Simulation summary

Compound; Space group; System; Functional; Remark; Result
AgInTe2; R3m; -; PBE; -; average DOS within approximately ±0.2 eV of the Fermi level 0.198 states/eV per atom
Ta2Mo2AsP3; Cm; (010) surface plane, thickness t = 5.0 Å; r2SCAN+SOC; -; average DOS within approximately ±0.2 eV of the Fermi level 0.723 states/eV per atom
elemental silver (Ag); Fm-3m; -; PBE; -; "average DOS within approximately ±0.2 eV of the Fermi level 0.275 states/eV per atom; Fermi velocity averaged over the Fermi surface 13.92 10⁵ m/s"
MoCrAl; I4mm; (110) surface, 4.3 Å film; PBEsol; doubtful; average DOS within approximately ±0.2 eV of the Fermi level 1.120 states/eV per atom
Sr2VO4; -; slab model of the (001) surface, approximately 13 Å thick; PBEsol; -; "average DOS within approximately ±0.2 eV of the Fermi level 0.357 states/eV per atom; DOS spin polarization near E_F 83.68 %; largest atomic spin magnetic moment 0.692 μ_B"
rhombohedral elemental bismuth; R-3m; -; PBEsol; doubtful; average DOS within approximately ±0.2 eV of the Fermi level 0.069 states/eV per atom
B2 MgAu; Pm-3m; (110) surface, 20.8 Å film; PBE; -; average DOS within approximately ±0.2 eV of the Fermi level 0.302 states/eV per atom
β-nickel monoaluminide; -; (110) surface plane, thickness t = 6.1 Å; LDA; -; average DOS within approximately ±0.2 eV of the Fermi level 0.542 states/eV per atom
CuAl2-type Ta2Ni; -; (101) surface plane, thickness t = 7.7 Å; PBE; -; average DOS within approximately ±0.2 eV of the Fermi level 1.204 states/eV per atom
Th2Ag; -; (101) film, about 9 Å thick, with Zn for the outermost Ag; PBEsol; -; average DOS within approximately ±0.2 eV of the Fermi level 1.385 states/eV per atom
brezinaite (Cr3S4); -; (001) surface plane, thickness t = 10.8 Å; PW91; -; "average DOS within approximately ±0.2 eV of the Fermi level 0.399 states/eV per atom; DOS spin polarization near E_F 36.18 %; largest atomic spin magnetic moment 3.086 μ_B"
Ti2SiGe; C2/m; (010) surface, 9.1 Å film; r2SCAN+rVV10; -; average DOS within approximately ±0.2 eV of the Fermi level 0.821 states/eV per atom
ordered W0.5Mo1.5N; Imm2; -; PBEsol; -; average DOS within approximately ±0.2 eV of the Fermi level 0.541 states/eV per atom
Pb2Si; Imm2; (010) surface plane, thickness t = 20.8 Å; LDA; doubtful: the cells may differ in a second way, such as a distortion that only some of them made, so their differences needn't come from the stated change; average DOS within approximately ±0.2 eV of the Fermi level 0.327 states/eV per atom
NbWGe2Si2; Amm2; -; PBEsol; -; average DOS within approximately ±0.2 eV of the Fermi level 0.282 states/eV per atom
LiNb2O5; Pmmn; (010) surface, 18.2 Å film; PBE; -; average DOS within approximately ±0.2 eV of the Fermi level 0.163 states/eV per atom
Co4HfZrSi4; C2/m; (010) surface plane, thickness t = 7.5 Å; PBE; -; average DOS within approximately ±0.2 eV of the Fermi level 1.047 states/eV per atom
ZrNiGe2; Pmn2_1; (100) surface plane, thickness t = 7.9 Å; RPBE; -; average DOS within approximately ±0.2 eV of the Fermi level 0.610 states/eV per atom
PbBi; -; slab model of the (110) surface, parent-cubic {100} orientation, thickness of about 12 Å, with replacement of the outermost lead by gallium; PBE; doubtful; average DOS within approximately ±0.2 eV of the Fermi level 0.447 states/eV per atom
Au4Ag; Immm; (001) surface plane, thickness t = 22.1 Å; PBE; -; average DOS within approximately ±0.2 eV of the Fermi level 0.273 states/eV per atom
PtTe2; P-3m1; (11-20) surface, 6.1 Å film; PBEsol; doubtful; average DOS within approximately ±0.2 eV of the Fermi level 0.472 states/eV per atom
LaNi2Si2; -; slab model of the (100) surface, around 8 Å in thickness, indices relative to the ordered structure's axes, outermost La exchanged for Y; PBEsol; -; average DOS within approximately ±0.2 eV of the Fermi level 0.678 states/eV per atom
Ti8CN3; Cmmm; (100) surface plane, thickness t = 7.0 Å; LDA; -; average DOS within approximately ±0.2 eV of the Fermi level 0.994 states/eV per atom
CuSnO2; P4mm; nanosheet, 3 monolayers; rev-vdW-DF2; doubtful; average DOS within approximately ±0.2 eV of the Fermi level 0.299 states/eV per atom
WGeSi; I4mm; (110) surface plane, thickness t = 4.6 Å; PBEsol; -; average DOS within approximately ±0.2 eV of the Fermi level 0.883 states/eV per atom
MoCoSi; F-43m; (110) surface, 3.9 Å film; PBE; -; "average DOS within approximately ±0.2 eV of the Fermi level 1.149 states/eV per atom; largest atomic spin magnetic moment 0.074 μ_B"
indium monobismuthide (InBi); -; slab model of the (100) surface, around 7 angstroms thick, outermost bismuth swapped out for antimony; optB88-vdW; -; average DOS within approximately ±0.2 eV of the Fermi level 0.586 states/eV per atom
ZrS; P4/nmm; -; LDA; -; average DOS within approximately ±0.2 eV of the Fermi level 0.647 states/eV per atom
TaNb2P3; P-6m2; (11-20) surface plane, thickness t = 8.3 Å; PBE; -; average DOS within approximately ±0.2 eV of the Fermi level 0.516 states/eV per atom
tantalum monophosphide (TaP); P-6m2; (11-20) surface plane, thickness t = 11.5 Å; r2SCAN; -; average DOS within approximately ±0.2 eV of the Fermi level 0.337 states/eV per atom
TiNbGa2; Pmmm; -; PW91; -; "average DOS within approximately ±0.2 eV of the Fermi level 0.493 states/eV per atom; Fermi velocity averaged over the Fermi surface 4.752 10⁵ m/s"
NiFe; R-3m; (11-20) surface plane, thickness t = 7.6 Å; PBE; -; "average DOS within approximately ±0.2 eV of the Fermi level 1.108 states/eV per atom; DOS spin polarization near E_F -63.26 %; largest atomic spin magnetic moment 2.937 μ_B"